The (211) surface of TaZn2 (space group Fd-3m) was studied in r2SCAN+rVV10, where its surface energy σ equals 2.52 J/m^2.
a cubic PtSbP(201) slab (space group P213) was studied in r2SCAN, where its surface energy σ equals 1.37 J/m^2.
The (10-1) surface of Ag3PS4 (space group Cm) was studied in r2SCAN+rVV10, where its surface energy σ equals 0.48 J/m^2.
Within r2SCAN, a tetragonal Mg2SnGeSb4(110) slab (space group I-4) is found to have a surface energy σ of 0.52 J/m^2.
a C15 ZrV2(211) slab was studied in PBEsol, where its surface energy σ equals 2.32 J/m^2.
a tetragonal Th2SnGeTe2(001) slab (space group P4/nmm) was studied in r2SCAN, where its surface energy σ equals 0.30 J/m^2.
Within r2SCAN+rVV10, a rhombohedral Na4Sn2Sb2IBr(10-17) slab (space group R3m) (remark: may be polar) is found to have a surface energy σ of 0.46 J/m^2.
The (0001) surface of TiFe8Ru2Si9 (space group R-3m) (no spin) was studied in PBEsol, where its surface energy σ equals 2.26 J/m^2.
a monoclinic Cu2CdSiSeS3(010) slab (space group Cm) was studied in r2SCAN+rVV10, where its surface energy σ equals 0.76 J/m^2.
an orthorhombic Ge2ON2(110) slab (space group Cmc21) was studied in r2SCAN, where its surface energy σ equals 1.50 J/m^2.
Within r2SCAN, a rhombohedral TiW3(10-17) slab (space group R-3m) is found to have a surface energy σ of 3.36 J/m^2.
The (0001) surface of K3Mo2O7Br (space group P63/mmc) was studied in r2SCAN+rVV10, where its surface energy σ equals 0.13 J/m^2.
The (20-1) surface of NaCaPbInSe4 (space group C2/c) was studied in r2SCAN (remark: perhaps lowered by a distortion), where its surface energy σ equals 0.46 J/m^2.
Within r2SCAN, a rhombohedral NaY2RuIrH12(0001) slab (space group R3m) (remark: may be polar) is found to have a surface energy σ of 1.33 J/m^2.
an orthorhombic AgGaHfS4(100) slab (space group Imma) was studied in r2SCAN+rVV10, where its surface energy σ equals 0.46 J/m^2.
Within r2SCAN, a tetragonal Li3Cd2SiAs(100) slab (space group P-4m2) is found to have a surface energy σ of 0.67 J/m^2.
an orthorhombic Cs3TaTe4(011) slab (space group Pnma) was studied in r2SCAN+rVV10, where its surface energy σ equals 0.23 J/m^2.
Within r2SCAN+rVV10, a monoclinic LiSbO2(010) slab (space group P21/c) is found to have a surface energy σ of 0.14 J/m^2.
Within r2SCAN+rVV10, a tetragonal ThSnN(001) slab (space group P4/nmm) is found to have a surface energy σ of 1.26 J/m^2.
a trigonal RePt2(01-12) slab (space group P-3m1) was studied in LDA, where its surface energy σ equals 2.47 J/m^2.
Within r2SCAN+rVV10, a monoclinic Bi2Br5Cl(10-1) slab (space group Pm) is found to have a surface energy σ of 0.18 J/m^2.
Within r2SCAN+rVV10, the (011) surface of Cs2NiTe2 (space group Pnnm) (no spin) is found to have a surface energy σ of 0.33 J/m^2.
Within r2SCAN, an orthorhombic BeSiAsP(021) slab (space group Pmm2) (remark: may be polar) is found to have a surface energy σ of 1.27 J/m^2.
an orthorhombic SiTeS(112) slab (space group I212121) was studied in r2SCAN+rVV10, where its surface energy σ equals 0.61 J/m^2.